Simulation summary

With WC, we obtain for IrCoNi$_{2}$Si$_{4}$ (space group No. 6) (+2.4% equibiaxial strain in (001)) a density of states within about 0.2 eV of the Fermi level of 0.348 states/eV per atom.
With DFT (PBEsol), we obtain for Ag$_{2}$FCl (space group No. 123) (lattice parameters set to Na$_{2}$FCl values) (remark: doubtful) a density of states within about 0.2 eV of the Fermi level of 0.027 states/eV per atom.
Calculations on hcp Ag (space group P63/mmc) with DFT (PBE) yield a density of states within about 0.2 eV of the Fermi level of 0.278 states/eV per atom and a mean Fermi velocity of 13.44 10⁵ m/s.
Calculations on a 2D form of MoTe$_{2}$ with DFT (PBEsol) yield a density of states within about 0.2 eV of the Fermi level of 0.249 states/eV per atom.
Calculations on MoNi$_{3}$Ge$_{2}$Si$_{2}$ (space group No. 6) with DFT (PBE) yield a density of states within about 0.2 eV of the Fermi level of 0.482 states/eV per atom.
With r2SCAN meta-GGA, we obtain for Zr2CSi (space group Pmmn) (at 3 GPa) a density of states within about 0.2 eV of the Fermi level of 0.224 states/eV per atom.
Calculations on Fe$_{3}$Co$_{2}$Mn (space group No. 164) (+1% equibiaxial strain in (10$\bar{1}$0)) with DFT-LDA yield a density of states within about 0.2 eV of the Fermi level of 1.118 states/eV per atom, a spin polarisation near the Fermi level of 22.06 % and a largest spin moment on one atom of 2.596 μB.
Calculations on cuprostibite (Cu$_{2}$Sb) (-0.5% uniaxial deformation along [110]) with DFT (PBEsol) yield a density of states within about 0.2 eV of the Fermi level of 0.286 states/eV per atom, an energy relative to the unstrained cell of 0.111 meV/atom and a uniaxial stress, positive in tension of -0.438 GPa.